Computed values

Formula, Space group, Theory, Result
KF·2H2O, No. 26, GW (G0W0 from r2SCAN), calculated E_g (direct) 10.13 eV; VBM quasiparticle weight Z 0.83; QP weight at the CBM 0.90
C14H12F3NO4, No. 2, HSE06 hybrid DFT, calculated E_g (direct) 3.27 eV; bandgap calculated with spin–orbit coupling (SOC) 3.23 eV
RaEu2PdO5, No. 127, HSE06 hybrid DFT, calculated E_g (direct) 2.32 eV
Cs2Li2P2Se6, C2/m, r2SCAN+rVV10, calculated E_g (direct) 1.81 eV